The band of the Si-O stretch of OH bonded to Si (mixed with the bend of OH bonded to Si; motion of the slab's own bonds; 5 modes per cell) at the reacting site before the step O-SiMe3* + ZrCl4 → O-ZrCl3* + SiMe3Cl (earlier: SiMe3(NMe2) binds at O-H and loses NMe2 as HNMe2) on α-cristobalite SiO2(101) with 4.9 single silanols per nm² (1.6 nm² cell) was studied in r2SCAN+rVV10 (remark: such values missed their lab check in r2SCAN+rVV10), where its harmonic wavenumber (intensity-weighted mean) equals 920 cm-1 and its harmonic wavenumber with D in place of H equals 902 cm-1.